DFT results

## (10-10)-oriented dihafnium nitride surface in P-3m1, no. 164, 13.9 Å thick film
PBEsol results
surface formation energy: 2.77 J/m²

## Y4ScSe4 in I4/m, no. 87
PBEsol results
theoretical electronic band gap: 0.00 eV

## CdMn2Br6, Se substituting for Br in a sheet, 1 in 24
r²SCAN+rVV10 results
energy of substitution: 1.99 eV

## K2MgGeSe4, (100)-oriented film, approximately 12 Å thick, indexed in the ordered unit cell, with Te on the outermost Se sites
HSEsol results
theoretical electronic band gap: 2.50 eV